First-principles data

- InGaZnO₄ (amorphous, quench rate = 270 K/ps), O atom (bonded to 1 In and 2 Ga; 3.95 Å from the defect) at an O vacancy (charge +2; the missing O was bonded to 2 In and 2 Zn; nearest metals Zn at 1.6 Å, Zn at 1.9 Å, In at 2.5 Å, In at 2.6 Å and Ga at 3.0 Å): LAK on r2SCAN geometries (remark: such values missed their lab check; a learned potential made the glass; includes a lasting rearrangement of the glass) ¹⁷O NMR quadrupolar coupling parameter C_Q 3.71 MHz